First-principles data

crystal  space group  case  functional  result  observed
matlockite-type SrFCl  No. 129  substitutional K impurity at the Sr site, 1 of 8 replaced  DFT-PBE  lattice parameter a 4.210 angstrom; lattice parameter c 7.089 angstrom; average distance from the dopant site to its 4 nearest neighbors 2.717 angstrom; per-atom volume change ΔV/V_0 2.662 %  -
GaTlSSe  -  nanosheet  DFT-PBE  lattice parameter a 3.893 angstrom; geometric thickness (center to center of the outermost atoms) 5.100 angstrom  -
tetragonal In2GaAs3 (indium gallium arsenide)  No. 119  -  DFT-PBEsol  lattice parameter a 4.204 angstrom; lattice parameter c 17.88 angstrom  -
monoclinic As2S3 (diarsenic trisulfide)  No. 12  substitutional Sn impurity at the As site (6-fold site), 1 of 12 replaced  PBE+D3(BJ)  lattice parameter a 12.82 angstrom; b 3.598 angstrom; lattice parameter c 9.017 angstrom; average distance from the dopant site to its 6 nearest neighbors 2.662 angstrom; per-atom volume change ΔV/V_0 1.074 %  -
rhombohedral Ti2Si3C5  No. 160  -  DFT-PBEsol  lattice parameter a 3.163 angstrom; lattice parameter c 39.29 angstrom  -
monoclinic Li2FeCoO4 (lithium iron cobalt oxide)  No. 12  -  DFT-PBEsol  lattice parameter a 9.406 angstrom; b 2.781 angstrom; lattice parameter c 4.933 angstrom; density ρ 5.037 g/cm3; average nearest-neighbor distance ⟨d_NN⟩ 1.951 angstrom; interaxial angle β in the conventional cell 100.1 deg  -
InGa3AlAs5  Cm  Sn substituting for Ga (site 2 of 3), 1 in 9  DFT-PBE  lattice parameter a 7.238 angstrom; b 4.174 angstrom; lattice parameter c 17.04 angstrom; average distance from the dopant site to its 4 nearest neighbors 2.690 angstrom; per-atom volume change ΔV/V_0 2.677 %  -
trigonal Hf3SSe5  No. 156  -  r2SCAN+D3(BJ)  lattice parameter a 3.724 angstrom; lattice parameter c 18.43 angstrom  -
trigonal WSiC2  No. 156  substitutional P impurity at the C site (next to 3 Si and 1 W), doped with 25% phosphorus  DFT-PBEsol  lattice parameter a 3.164 angstrom; lattice parameter c 11.85 angstrom; average distance from the dopant site to its 4 nearest neighbors 2.238 angstrom; per-atom volume change ΔV/V_0 11.90 %  -
monoclinic ordered MoS0.75Te1.25  No. 6  -  rev-vdW-DF2  lattice parameter a 5.854 angstrom; b 3.394 angstrom; lattice parameter c 13.75 angstrom; density ρ 6.800 g/cm3; average nearest-neighbor distance ⟨d_NN⟩ 2.542 angstrom; interaxial angle β in the conventional cell 92.25 deg  -
Hf3ZrN4  Pm-3m  -  DFT-PBEsol  lattice parameter a 4.511 angstrom  -
zinc-blende mercury(II) selenide  No. 216  -  DFT-PBEsol  lattice parameter a 6.146 angstrom; density ρ 7.998 g/cm3; average nearest-neighbor distance ⟨d_NN⟩ 2.661 angstrom; shortest interatomic distance 2.661 angstrom  a = 6.084 Å (cubic), density = 8.26 g/cm³ (298 K)